TiVIr2O8 [Immm] | PBEsol+U | total magnetic moment per atom: 0.1 μB per atom
Pd3Sn [I4/mmm, tetragonal] | DFT-HSE06 | density of states within about 0.2 eV of the Fermi energy: 0.266 states/eV per atom | avg. Fermi velocity vF: 10.25 10⁵ m/s
BeZn3Se2STe [Cm, monoclinic] | TPSSh | calculated bandgap energy: 2.2 eV
Ti4TaAg3 [P4/mmm, tetragonal] | WC | density of states within about 0.2 eV of the Fermi energy: 1.203 states/eV per atom
Cs2KI3 [P-3m1, trigonal] | DFT-PBEsol | frequency of the lowest Γ-point optical mode (negative values denote imaginary frequencies): 33.93 cm^-1 | average high-frequency dielectric constant: 2.914 | orientationally averaged refractive index in the long-wavelength limit: 1.707 | double refraction (ne − no): 0.009
AlB3N4 [P-4m2, tetragonal], +1.5% uniaxial strain along [110] | GFN1-xTB (tight binding) | calculated minimum direct band gap: 2.248 eV
Ar [Pm-3n] | HSE06+D3 (remark: without LO-TO splitting) | highest optical phonon frequency at Γ: 83 cm^-1
Al2Tl2SSe3 [P3m1], -2% biaxial strain in the (0001) plane | evGW0@r2SCAN | calculated bandgap energy: 0.4 eV
Ba2YAuO6 [Fm-3m, cubic] | PET-MAD-S 1.6+D3(BJ) (machine-learned potential) | atomic volume: 15 Å³/atom
ordered SnSi0.5Ge0.5Se3 [P2_1, monoclinic] | rVV10 | formation energy from the elements: -0.4 eV per atom
CdPt5P [P4/mmm, tetragonal] | r2SCAN+D3(BJ)-ATM | formation energy from the elements: -0.4 eV per atom
HfPd [P4/nmm, tetragonal] | DFT-r2SCAN | density of states within about 0.2 eV of the Fermi energy: 0.756 states/eV per atom
HgZn3S4 [Cm], at 1.5 GPa | DFT-PBEsol | atomic volume: 20 Å³/atom
Mg3Au4Al [P4/mmm, tetragonal] | optB86b-vdW | density of states within about 0.2 eV of the Fermi energy: 0.305 states/eV per atom
GeSi2C3 [P3m1, trigonal], on the lattice of TiSi2C3 | HISS | calculated minimum direct band gap: 4.611 eV
Hf3CN2 [I4/mmm, tetragonal] | DFT-r2SCAN (remark: without LO-TO splitting) | highest optical phonon frequency at Γ: 583 cm^-1